We ran strained cells' stresses (r²SCAN) on ScAlCO [P63mc] (temperature: 300, bands: hse06, carriers: electrons, doping: 19) and found that its AMSET input longitudinal modulus is 357 GPa.